DFT results

At the HSE level, monoclinic Ga2SeTeS (Cc) (remark: doubtful: it includes the strain energy of another functional's geometry) shows an energy relative to the composition-weighted average of Ga<sub>2</sub>SeTe<sub>2</sub> and Ga<sub>2</sub>SeS<sub>2</sub> in their Imm2 forms of 20.64 meV/atom.